{"formula": "clean Ru(0001)", "case": "bis(cyclopentadienyl)dimethylhafnium adsorbed on a full inhibitor layer of acetic acid (bound by AcOH → C2H3O2* + ½ H2; 7.6 per nm²), 10 Pa gas pressure, 1.57 nm² cell", "xc": "transition-state theory on rev-vdW-DF2//r2SCAN+rVV10", "remark": "not checked against measurements; with estimated vibrations", "log10 of the equilibrium fractional coverage by the intact molecule at 250 °C, ignoring reactions": -10.9}
{"formula": "bare W(110)", "case": "tetrakis(dimethylamido)hafnium adsorbed on a full inhibitor layer of octylphosphonic acid (bound by OctPO3H2 → PC8H18O3* + ½ H2; 5.4 per nm²), 1.48 nm² cell", "xc": "r2SCAN+rVV10", "remark": "not checked against measurements", "adsorption energy for molecular (undissociated) adsorption, negative if favourable [eV]": -0.60}
{"formula": "amorphous HfO2 with 6.7 OH per nm²", "case": "tetrakis(dimethylamido)hafnium adsorbed on a full inhibitor layer of 1-hexyne (bound by BuCCH + OH* → C6H9* + H2O; 5.0 per nm²), 1.19 nm² cell", "xc": "r2SCAN+rVV10", "remark": "one patch of a glass that a learned potential made", "shortest Hf–H distance between the molecule and an inhibitor (Hf in the molecule, H in the inhibitor) [Å]": 3.28, "height of the precursor's Hf relative to the undisturbed layer's topmost non-H atom [Å]": 0.9, "net Bader charge of the adsorbed molecule [e]": 0.03}
{"formula": "bare TiN(100) slab", "case": "reaction [C3H3N2]* + Ru(tmm)(CO)3 → [C3H3N2]Ru(tmm)(CO)2* + CO (Ru(tmm)(CO)3 = tricarbonyl(trimethylenemethane)ruthenium) at a full inhibitor layer of imidazole (bound by imidazole → C3H3N2* + ½ H2; 3.9 per nm²), 1.78 nm² surface unit cell", "xc": "r2SCAN+rVV10", "remark": "not checked against measurements; a higher saddle may lie on the way; from a constrained structure, not a true saddle; its electronic state is in doubt; other bonds change too; the top may be a constrained point on the way into the layer", "TS energy relative to separated reactants [eV]": 0.96}
{"formula": "Si(100)-(2×1) surface with one NH2 and one H per dimer and all NH2 groups aligned on one side of the row", "case": "reaction MoCl5 → MoCl5* (in which the surface's Si-Si bond parts), 1.18 nm² surface unit cell", "xc": "optB88-vdW//r2SCAN+rVV10", "remark": "r2SCAN+rVV10 missed its lab check on barriers; includes a rearrangement of the surface; the adsorbed molecule has a nearly broken bond", "activation energy from the adsorbed state [eV]": 1.46}
{"formula": "low-cristobalite SiO2(101) carrying 4.9 surface-bound NH2 species per nm²", "case": "tetrakis(ethylmethylamido)hafnium adsorbed, 1.63 nm² surface unit cell", "xc": "HSE06-D3(BJ)//r2SCAN+rVV10", "remark": "not checked against measurements; the slab has a lower form; the surface is metastable, as it has a lower form", "adsorption energy for molecular (undissociated) adsorption, negative if favourable [eV]": -0.96}
{"formula": "amorphous MoO3, OH coverage 4.1 nm⁻² (native MoOx model)", "case": "reaction O-[C4H12NSi]* + Hf(NMe2)4 → O-Hf(NMe2)3* + [C4H12NSi]NMe2 (Hf(NMe2)4 = tetrakis(dimethylamido)hafnium) at a full inhibitor layer of bis(dimethylamino)dimethylsilane (bound by SiMe2(NMe2)2 + H* → SiC4H12N* + C2H7N; 2.0 per nm²), 1.46 nm² surface unit cell", "xc": "rev-vdW-DF2//r2SCAN+rVV10", "remark": "not checked against measurements; a structure isn't fully relaxed; one patch of a glass that a learned potential made", "reaction energy with the products still adsorbed, referenced to the separated reactants [eV]": -1.13}
{"formula": "clean Cu(110)", "case": "HfCl4 adsorbed on a full inhibitor layer of (dimethylamino)trimethylsilane (bound by SiMe3(NMe2) → SiC5H14N* + ½ H2; 1.9 per nm²), 1.08 nm² surface unit cell", "xc": "transition-state theory on rev-vdW-DF2//r2SCAN+rVV10", "remark": "not checked against measurements; with estimated vibrations", "Arrhenius activation energy for molecular desorption (250 °C) [eV]": 0.71, "log10 of the molecular desorption rate constant in s⁻¹ at 150 °C": 8.8, "log10 of the molecular desorption rate constant in s⁻¹ at 250 °C": 10.4, "log10 of the molecular desorption rate constant in s⁻¹ at 350 °C": 11.5}
{"formula": "amorphous Si3N4 with 4.3 NH2 and 4.3 NH per nm², carrying the product of N-H* + Ru(acac)3 → N-Ru(acac)2* + Hacac", "case": "H2 adsorbed, 2.33 nm² surface unit cell", "xc": "r2SCAN+rVV10", "remark": "not checked against measurements; one patch of a glass that a learned potential made; the slab has a lower form", "adsorption energy for molecular (undissociated) adsorption, negative if favourable [eV]": -0.10}
{"formula": "amorphous Al2O3 with 7.2 OH per 100 Å² of surface", "case": "MoCl5 adsorbed on a full inhibitor layer of benzoic acid (bound by PhCOOH + OH* → C7H5O2* + H2O; 4.5 per nm²), 1.11 nm² surface unit cell", "xc": "transition-state theory on r2SCAN+rVV10", "remark": "not checked against measurements; one patch of a glass that a learned potential made; the slab has a lower form; with estimated vibrations", "log10 of the molecular desorption rate constant in s⁻¹ at 250 °C": 12.7}
{"formula": "amorphous Ta2O5 with 4.7 OH per 100 Å² of surface", "case": "MoCl5 adsorbed on a full inhibitor layer of ethanol (bound by EtOH + OH* → C2H5O* + H2O; 4.7 per nm²), less one molecule per cell,, 1.27 nm² surface unit cell", "xc": "transition-state theory on rev-vdW-DF2//r2SCAN+rVV10", "remark": "not checked against measurements; it binds more strongly between the inhibitors; one patch of a glass that a learned potential made; rates may be too high at low temperature; the slab has a lower form; with estimated vibrations", "log10 of the molecular desorption rate constant in s⁻¹ at 250 °C": 7.8, "log10 of the molecular desorption rate constant in s⁻¹ at 400 °C": 9.7, "log10 of the molecular desorption rate constant in s⁻¹ at 550 °C": 10.9}